* SiMe3(NHSiMe3) adsorbed on bare Rh(111), coverage 1.01 per nm², intact: rev-vdW-DF2 (remark: the same calculation in r2SCAN+rVV10 missed its lab check; at best metastable, as a reacted form is lower in r2SCAN+rVV10) adsorption energy (negative if bound) -0.84 eV
* gaseous SnF4(PMe3), name: tetrafluoro(trimethylphosphine)tin: ωB97M-V//ωB97X-D3(BJ) P 3p character of the vertically ionized orbital 40 %, F 2p character of the vertically ionized orbital 28 %, C 2p character of the vertically ionized orbital 9 %, H 1s character of the vertically ionized orbital 8 %, P 3s character of the vertically ionized orbital 4 %, r.m.s. radius of the orbital that loses an electron on vertical ionisation 2.0 Å
* adsorbed Al(C2H5)3 on the aluminum-terminated (001) surface of θ-phase CuAl2 precovered by 21.9 copper atoms per square nanometer, 1.46 nm² cell: rev-vdW-DF2 (remark: this method missed its lab check on clean surfaces; the surface itself rearranges; the layer rearranges into a lower form than its reference; an adsorbed state may be short-lived; the layer has a lower arrangement that the search missed; the layer is metastable) adsorption energy E_ads (negative = bound) -1.88 eV, E_ads − E_ads(clean surface), positive if weaker -0.65 eV
* amorphous Ga-Zn oxide (Ga:Zn = 5:1), Ga atom (bonded to 4 O; 3.48 Å from the defect) at interstitial H (charge -1; as H on metal; nearest metals Ga at 1.5 Å, Ga at 1.8 Å, Ga at 3.0 Å, Ga at 3.1 Å and Ga at 3.2 Å): HSE06 on r2SCAN geometries (remark: such values missed their lab check; a learned potential made the glass; usually not the lowest form at this charge) ⁷¹Ga NMR quadrupolar coupling parameter C_Q 14.1 MHz
* ZrO2:In (Pca2₁, 6.25% cation-site substitution, 1.56% of O sites vacant for charge balance), (001) film at -2% biaxial strain, one quasi-random Zr30In2O63 cell: PBEsol (remark: not checked against measurements) average clamped static dielectric constant 24.4, κ along the surface normal of the film (static, fixed strain) 27.3, mean high-frequency relative permittivity 5.46, ε_11^S (static, a = long axis) 20.8, static dielectric constant along b at fixed strain 25.2, static relative permittivity ε_r along the polar c-axis at constant strain 27.3
* bare TiN(100), W(CO)6 adsorbed on a full inhibitor layer of butanethiol (bound by BuSH → C4H9S* + ½ H2; 5.6 per nm²), less one molecule per cell,, 1.78 nm² cell, gas at 10 Pa: transition-state theory on r2SCAN+rVV10 (remark: not checked against measurements; a structure isn't fully relaxed; the reference layer relaxed to a lower form; with estimated vibrations) log10 of the equilibrium fractional coverage by the intact molecule at 250 °C, ignoring reactions -8.9
* ZrIrSn in P-62m, no. 189, r2SCAN structure: HSE06 + Boltzmann transport with a constant mean free path (remark: not checked against measurements) [ρ(B) − ρ(0)]/ρ(0) (orbital, B ⊥ J, mean of three axes, Bλ = 100 T nm) 0.60 %, [ρ(B) − ρ(0)]/ρ(0) (orbital, B ⊥ J, mean of three axes, Bλ = 1000 T nm) 42 %, longitudinal orbital MR (three-axis average, field × mean free path = 100 T nm) 0.19 %, longitudinal orbital MR (three-axis average, field × mean free path = 1000 T nm) 6.7 %
* amorphous ZrO2, one Ar atom, at one cell's bottleneck, centred 2.23 Å from the nearest atom of the undisturbed glass, closest contact Ar to O 2.59 Å, at the transition state: r2SCAN+rVV10 (remark: a learned potential made the glass; bonds of the glass change; what the saddle joins is unconfirmed; the barrier is only a lower bound for its path) highest harmonic frequency of the guest (host atoms fixed) 230 cm⁻¹, 2nd highest harmonic frequency of the guest (host atoms fixed) 230 cm⁻¹
* aqueous half-reaction [MoO2Cl2(H2O)2] + H⁺ + e⁻ ⇌ [MoOCl2(OH)(H2O)2]: PBE0-D3(BJ)/SMD//B3LYP-D4 with 12 explicit outer waters (remark: the method's mean absolute error on like measurements is 0.19 V) standard-state reduction potential referenced to SHE 0.63 V
* one Ir atom on free-standing monolayer 1H-WSe2 with two neighbouring empty Se columns: r2SCAN+rVV10 (remark: this method missed its lab check; the top is a crossing of two electronic states) transition-state energy relative to the isolated atom, for passage through the sheet -6.19 eV, E_TS for penetration vs. bulk Ir 1.40 eV, transition-state energy of through-layer migration, adatom on the pristine layer as reference -3.63 eV
* bare Ru(0001) versus amorphous Si3N4 with 4.3 NH2 and 4.3 NH per nm², initial uptake of bis(ethylcyclopentadienyl)ruthenium after the inhibitor 3-hexyne (100 Pa; a full layer wherever it stays), precursor at 10 Pa: transition-state theory on r2SCAN+rVV10 (no better than guessing on published processes) (remark: this method missed its lab check on sticking probabilities; first steps on ideal surfaces, not a film's selectivity; one patch of a glass that a learned potential made; the slab has a lower form; this approach missed its lab check on selectivity; uptake on Ru(0001) is rough; uptake on Si3N4 is rough) log10 uptake rate on Ru(0001) minus log10 uptake rate on Si3N4 at 150 °C 7.5, log10 uptake rate on Ru(0001) minus log10 uptake rate on Si3N4 at 250 °C 6.0, log10 uptake rate on Ru(0001) minus log10 uptake rate on Si3N4 at 350 °C 5.1
* low-density amorphous structure of InGaZnO4 at 5.53 grams per cubic centimetre, O atom (bonded to 1 In, 1 Ga and 1 Zn; 3.09 Å from the defect) at an O vacancy (charge +2; the missing O was bonded to 1 In and 2 Ga; nearest metals In at 2.3 Å, Ga at 2.5 Å, Zn at 2.9 Å, Ga at 3.1 Å and Ga at 3.5 Å): HSE06 on r2SCAN geometries (remark: such values missed their lab check; a learned potential made the glass; the sign means little, as η is near 1) nuclear quadrupole coupling constant C_Q of ¹⁷O 4.86 MHz
* tetragonal (P42/nmc) Hf0.5Zr0.5O2 with N on 3.12% of the anion sites and compensating vacancies on 1.56% of the O sites, stress-free, one quasi-random Hf16Zr16O61N2 cell: HSE06 on r2SCAN+rVV10 geometries (remark: not checked against measurements) calculated VBM–CBM gap (counting any defect levels) 5.18 eV
* rhombohedral Sb2Te3 in R-3m, no. 166, antimony-site magnesium: DD-RSH-CAM (remark: this method missed its lab check) most positive stable charge 0.00 e, lowest stable defect charge state -1 e
* bare Si(001)-2×1 surface, reaction SiF4(g) → SiF3* + F* (dissociative adsorption; the two halves go to the two atoms of one dimer) at whichever two nearby dimer atoms give the lowest path (bare Si and bare Si), 2.36 nm² cell: r2SCAN+rVV10 d(Si–Si) at the TS (bond formed) 2.85 Å, transition-state interatomic distance of the F–Si bond made in the reaction 2.08 Å, transition-state interatomic distance of the Si–F bond broken in the reaction 1.67 Å, lower bound on the imaginary vibrational wavenumber of the transition state 118 cm⁻¹
* thermal ALD recipe for Ru on Ru(10-15) (pulse order: (EtC6H5)Ru(1,3-chd), HCOOH), doses: 10 Pa for 2 s then 100 Pa for 10 s, with 5 s purges, PhEt: ethylbenzene, chd: 1,3-cyclohexadiene: a mean-field microkinetic model on r2SCAN+rVV10//rev-vdW-DF2 (worse than guessing on published processes) (remark: this model missed its lab check; every site acts as a step edge in the model; the precursor already loosens a ligand as it lands; the model has no sink for the precursor's carbon, so any that stays limits growth; the window has gaps) bottom of the ALD process temperature window, scan of 50–400 °C 100 °C